Calculated properties

r2SCAN meta-GGA gives a Ti_Al center in aluminum antimonide (AlSb) (space group F-43m, cubic) (net charge: -1, number of unpaired electrons: 2) a Ti displacement from the ideal lattice site of 0.00 angstrom.